| formula | symmetry | case | method | result |
|---|---|---|---|---|
| KB3S5 | #1 | -1.2% uniaxial strain along [010] | BEEF-vdW | energy relative to the unstrained structure 1.444 meV atom⁻¹; stress along the uniaxial loading direction (positive for tension) -1.554 GPa |
| BaFe2C2 | I4/mmm | -1.5% biaxial strain in the (001) plane | MACE-MPA-0 (machine-learned potential) | energy relative to the unstrained structure 5.867 meV atom⁻¹; average in-plane normal stress (+ tensile, − compressive) -4.362 GPa |
| orthorhombic perovskite NbKO3 | - | +2.4% biaxial strain in the (001) plane | MACE-MPA-0 (machine-learned potential) | energy relative to the unstrained structure 12.69 meV atom⁻¹; average in-plane normal stress (+ tensile, − compressive) 5.954 GPa |
| MgTe | #166 | +2% uniaxial strain along [11-20] | vdW-DF | energy relative to the unstrained structure 1.438 meV atom⁻¹; stress along the uniaxial loading direction (positive for tension) 0.653 GPa |